Calculated properties

ordered Sr0.5Ba0.5O2 (space group C2/m, #12) by MACE-MPA-0 (machine-learned potential) → shear modulus (Hill average) 38.93 GPa, Young's modulus (Hill average) 100.6 GPa, Poisson's ratio (Hill average) 0.292, longitudinal speed of sound in a polycrystal 5.164 km/s, transverse speed of sound in a polycrystal 2.799 km/s, elastic Debye temperature 368.3 K
Sn4Pb2SiC (space group I-4) by SevenNet-l3i5 (machine-learned potential) → shear modulus (Hill average) 7.46 GPa, Young's modulus (Hill average) 21.13 GPa, highest zone-centre vibration of the computed cell 351.0 cm⁻¹, Poisson's ratio (Hill average) 0.416, longitudinal speed of sound in a polycrystal 2.811 km/s, transverse speed of sound in a polycrystal 1.068 km/s
In3Al2As5 (space group I-4m2) by PET-OMAD-S (machine-learned potential) → shear modulus (Hill average) 28.54 GPa, Young's modulus (Hill average) 73.63 GPa, elastic constant C11 103.5 GPa, elastic constant C12 26.98 GPa, elastic constant C13 46.14 GPa, elastic constant C33 81.00 GPa
AgHg2InSe4 (space group Cm, #8) by PET-OMat-S (machine-learned potential) → shear modulus (Hill average) 13.35 GPa, Young's modulus (Hill average) 36.07 GPa, highest zone-centre vibration of the computed cell 193.7 cm⁻¹, Poisson's ratio (Hill average) 0.351, longitudinal speed of sound in a polycrystal 2.987 km/s, transverse speed of sound in a polycrystal 1.431 km/s
InS8Sb2Y (space group C2/m, #12) by rVV10 → shear modulus (Hill average) 16.72 GPa, Young's modulus (Hill average) 43.29 GPa, highest zone-centre vibration of the computed cell 303.0 cm⁻¹, energy of mixing from InSbS4 and YSbS4 in the P2/m structure 11.10 meV/atom, Poisson's ratio (Hill average) 0.295
InSbSe2 (space group R-3m, #166) by DFT-PBEsol → shear modulus (Hill average) 22.39 GPa, Young's modulus (Hill average) 57.81 GPa, elastic constant C11 81.11 GPa, elastic constant C12 27.05 GPa, elastic constant C13 38.15 GPa, elastic constant C33 51.82 GPa
Al3CuSn2Zr3 (space group P-62m, #189) by PET-MAD-S 1.6 (machine-learned potential) → shear modulus (Hill average) 48.11 GPa, Young's modulus (Hill average) 125.3 GPa, elastic constant C11 157.1 GPa, elastic constant C12 85.02 GPa, elastic constant C13 72.42 GPa, elastic constant C33 174.5 GPa
CoPt2Pd2 (space group I4mm) by EAM (force field) → shear modulus (Hill average) 66.54 GPa, Young's modulus (Hill average) 183.3 GPa, elastic constant C11 361.1 GPa, elastic constant C12 179.2 GPa, elastic constant C13 220.1 GPa, elastic constant C33 283.2 GPa
ordered LiBa0.5Sr0.5P (space group Imm2, #44) by PET-OMAD-S (machine-learned potential) → shear modulus (Hill average) 30.53 GPa, Young's modulus (Hill average) 73.38 GPa, highest zone-centre vibration of the computed cell 412.5 cm⁻¹, energy of mixing from LiBaP and LiSrP in the P63/mmc structure 10.05 meV/atom, Poisson's ratio (Hill average) 0.202, longitudinal speed of sound in a polycrystal 4.775 km/s
MgVI4 (space group R-3m) by PET-OMat-S+D3(BJ) (machine-learned potential) → shear modulus (Hill average) 10.85 GPa, Young's modulus (Hill average) 27.56 GPa, elastic constant C11 58.95 GPa, elastic constant C12 13.43 GPa, elastic constant C13 6.17 GPa, elastic constant C33 26.42 GPa
Cs3Cd2Cl7 (space group I4/mmm) by DFT-PBEsol → shear modulus (Hill average) 9.96 GPa, Young's modulus (Hill average) 26.32 GPa, elastic constant C11 47.63 GPa, elastic constant C12 12.70 GPa, elastic constant C13 14.51 GPa
Ag3AuSe2 (space group R32, #155) by PET-MAD-S 1.6 (machine-learned potential) → shear modulus (Hill average) 7.40 GPa, Young's modulus (Hill average) 21.14 GPa, elastic constant C11 52.60 GPa, elastic constant C12 40.73 GPa, elastic constant C13 39.23 GPa, elastic constant C33 139.1 GPa